We ran rVV10 on the point defect Cl_Se (site 5 of 5) in Hf3TiSe5Te3 (P3m1) (dopant: Cl, 20%) and found that its DOS near E_F (about ±0.4 eV) is 0.451 states/eV per atom.
When the point defect Hf_Zr in Zr2WGe2 (P4/mbm) (on 1 of 12 sublattice sites) is calculated with r2SCAN, the unit-cell edge length a is 6.812 angstrom, the lattice parameter c is 3.820 angstrom, the mean dopant–neighbour distance over the 6 closest atoms is 2.777 angstrom and the ΔV_atom/V_atom is -0.229 %.
We ran r2SCAN on the point defect V_Te× (site 2 of 3) in Cd2STe (P3m1) (simulation box of 36 atoms) and found that its theoretical maximum gap around the Fermi energy is 0.597 eV and its theoretical gap between the highest occupied and lowest unoccupied levels is 0.597 eV.
We ran HISS on VW4Si10(001) (Fmmm) (d_slab = 11.3 Å) and found that its work function φ is 4.21 eV.
When MgCdS2 (R3m) is calculated with PBEsol, the atomic volume is 23.6 Å3/atom.
We ran LDA (VWN) on rock-salt ThN(001) (d_slab = 15.4 Å) (remark: doubtful: it includes the strain energy of another functional's geometry) and found that its E_surf is 1.47 J m-2.
We ran AM05 on the point defect Mn_Ru (next to 3 Al, 1 Co, 7 Cu and 3 Ru) in Ru2CoCu4Al (R3m) (on 1 of 8 sublattice sites) and found that its DOS near E_F (about ±0.4 eV) is 0.768 states/eV per atom, its spin polarisation in the vicinity of the Fermi level is -19.64 %, its cell spin magnetic moment is 12.72 μ_B and its largest atomic spin magnetic moment is 3.202 μ_B.
When the (10-10) surface of Sc4RuZnGa2 (R-3m) (6.7 Å film) is calculated with r2SCAN+SOC, the DOS near E_F (about ±0.2 eV) is 0.610 states/eV per atom.